* orthorhombic Pd2Se (space group No. 62): DFT (r2SCAN) theoretical density 9.70 g/cc, energy relative to competing phases 103 meV atom⁻¹, cohesive energy (E_coh) 3.75 eV atom⁻¹, density of states at the Fermi level 0.56 per eV per atom
* orthorhombic Ga2Ir3O12Ti (space group No. 65): DFT (r2SCAN) ΔE_f -1.57 eV atom⁻¹
* CaMgS2 (space group R-3m): hybrid DFT (HSE06) ΔE_f -1.93 eV atom⁻¹
* triclinic N8Si3SnSr4 (space group No. 1): DFT (r2SCAN) bulk modulus B 91 GPa
* orthorhombic Ag2B2LuNaPt6 (space group No. 38): DFT (r2SCAN) theoretical density 14.15 g/cc, energy relative to competing phases 113 meV atom⁻¹, cohesive energy (E_coh) 5.29 eV atom⁻¹, density of states at the Fermi level 0.16 per eV per atom
* monoclinic Ag4Au2Ga3In3O12 (space group No. 12): hybrid DFT (HSE06) mean atomic volume 13.4 Å³/atom
* triclinic Dy16O25 (space group No. 1): hybrid DFT (HSE06) (remark: 4f levels left out) calculated minimum vertical gap between the valence and conduction bands 5.55 eV, calculated energy gap including spin-orbit interaction 5.44 eV
* SrPbS2 (space group R-3m): G0W0 with spin-orbit coupling calculated VBM–CBM gap 2.40 eV
* orthorhombic As3LuZr2 (space group No. 69): DFT (r2SCAN) theoretical density 7.65 g/cc, energy relative to competing phases 46 meV atom⁻¹, cohesive energy (E_coh) 5.46 eV atom⁻¹, density of states at the Fermi level 0.40 per eV per atom
* SrLuCuS3 (space group Cmcm): DD-r²SCANH with spin-orbit coupling calculated VBM–CBM gap 2.61 eV
* lautite (CuAsS) (space group Pnma), (301) surface: DFT (r2SCAN) γ_surf 0.44 J m-2
* tetragonal Ba2F3LuO2S4Si2 (space group No. 123): DFT (r2SCAN) ΔE_f -2.68 eV atom⁻¹
* monoclinic BiK3O(001) surface (space group No. 12): r²SCAN+rVV10 ionization potential 2.34 eV
* orthorhombic Ba3S5Sn (space group No. 62): DFT (r2SCAN) mean atomic volume 29.6 Å³/atom
* TaMoTe4 (space group Pmn21): r²SCAN+D4 calculated VBM–CBM gap 0.00 eV
* SbSeBr (space group P-3m1): r²SCAN+D4 sliding energy barrier 0.97 meV/Å^2, barrier height for layer gliding (at the higher-barrier gap where there are two) 1.79 meV/Å^2
* tetragonal Ga2IrNiTh (space group No. 129): DFT (r2SCAN) net magnetization 0.00 μB/atom
* hexagonal O11SnTa4 (space group No. 182): hybrid DFT (HSE06) calculated VBM–CBM gap 3.34 eV
* orthorhombic Be2ISb (space group No. 33): DFT (r2SCAN) theoretical density 4.58 g/cc, energy relative to competing phases 226 meV atom⁻¹, cohesive energy (E_coh) 2.88 eV atom⁻¹
* hexagonal Au4CuRb(11-20) surface (space group No. 187): DFT (r2SCAN) work function 4.06 eV
* KYO2 (space group P63/mmc): hybrid DFT (HSE06) net magnetization 0.00 μB/atom
* ZnFeCr4O8 (space group F-43m): DFT (r2SCAN) calculated VBM–CBM gap 0.52 eV
* monoclinic Ge7O16Zr (space group No. 5): DFT-PBEsol G-modulus 19 GPa, Young's modulus 39 GPa
* Na3Bi2O6 (space group P2/c): DFT (r2SCAN) mean atomic volume 14.6 Å³/atom
* cubic Mn15N16Re (space group No. 229): DFT (r2SCAN) net magnetization 0.06 μB/atom
* type-II clathrate Si: DFT (r2SCAN) theoretical density 2.00 g/cc, energy relative to competing phases 82 meV atom⁻¹, cohesive energy (E_coh) 4.59 eV atom⁻¹ [observed: Si (diamond cubic, Fd-3m): density 2329 kg/m³ (298 K); Si (diamond, Fd-3m): cohesive energy 4.66 eV per atom (0 K)]
* YZrFe6B4 (space group Pmmm): DFT (r2SCAN) theoretical density 6.98 g/cc, energy relative to competing phases 170 meV atom⁻¹, cohesive energy (E_coh) 5.47 eV atom⁻¹, density of states at the Fermi level 0.49 per eV per atom
* triclinic LaMnNb15O48Sr7 (space group No. 1): DFT (r2SCAN) theoretical density 5.23 g/cc, energy relative to competing phases 9 meV atom⁻¹, cohesive energy (E_coh) 6.61 eV atom⁻¹
* InO4V-I: r²SCAN+rVV10 net magnetization 0.00 μB/atom
* tetragonal GaNbSc (space group No. 129): DFT (r2SCAN) ΔE_f -0.49 eV atom⁻¹
* alpha-GaGeTe: hybrid DFT (HSE06) calculated minimum vertical gap between the valence and conduction bands 0.90 eV, calculated energy gap including spin-orbit interaction 0.81 eV
* hexagonal As2Mg4Te (space group No. 194), H interstitial: r²SCAN, against HSE06's band edges position of the defect's donor level below E_CBM 0.79 eV, deepest defect level measured from the nearest band edge 0.72 eV, acceptor transition level relative to the valence band maximum 0.72 eV, formation energy of H_i⁺ at the VBM 1.16 eV